First-principles data

formula & symmetry & system & method & remark & result \\
\hline
hcp Cu & P63/mmc & - & DFT-PBE & doubtful & softest optical mode frequency at q = 0 (negative if unstable) 104.4 cm^-1 \\
rhombohedral Ge$_3$Si & R3m & +2.4% (11$\bar{2}$0) biaxial strain & SevenNet-0 (machine-learned potential) & - & softest optical mode frequency at q = 0 (negative if unstable) 72.63 cm^-1 \\
wurtzite ZnS & - & - & Stillinger-Weber (force field) & - & softest optical mode frequency at q = 0 (negative if unstable) 84.84 cm^-1 \\
ZnSn3O4 & I4mm & +2% uniaxial strain along [001] & PBE+D3(BJ) & - & softest optical mode frequency at q = 0 (negative if unstable) 80.81 cm^-1; ⟨ε$_∞$⟩ 7.216; direction-averaged n(0) 2.686 \\